First-principles data

HSE06 gives Ga4KRb3O8 in P2_12_12_1 a calculated least direct gap of 4.95 eV.
HSE06 gives CdHgO$_{2}$ in C2/m a calculated least direct gap of 1.99 eV.
HSE06 predicts that RuTeSe in Pca2$_{1}$ has a calculated least direct gap of 1.11 eV.
r2SCAN+rVV10 predicts that SnGeSe$_{2}$ in R3m has a calculated least direct gap of 1.02 eV.
HSE06 gives ErLi$_{2}$RbCl$_{6}$ in P312 (remark: 4f levels left out) a calculated least direct gap of 6.89 eV and a calculated band gap with spin-orbit coupling of 6.80 eV.
HSE06 predicts that Be$_{3}$ZnSe$_{4}$ in R3m has a calculated least direct gap of 3.88 eV, a calculated band gap with spin-orbit coupling of 2.92 eV, a density of 4.57 g/cm³ and an energy above competing phases of 39 meV/atom.
HSE06 predicts that Au$_{3}$GdO$_{6}$ in P6$_{3}$mc has a calculated least direct gap of 3.27 eV and a calculated band gap with spin-orbit coupling of 3.06 eV.
r2SCANh predicts that Y$_{3}$Ge$_{6}$N$_{11}$ in P4bm has a calculated least direct gap of 4.08 eV, a calculated band gap with spin-orbit coupling of 3.99 eV, a density of 5.32 g/cm³ and an energy above competing phases of 36 meV/atom.